{"formula": "C2H8AtN", "sg": "C2/m", "xc": "HSE06+D3", "mean distance from the At site to its 2 nearest neighbours [Å]": 2.557}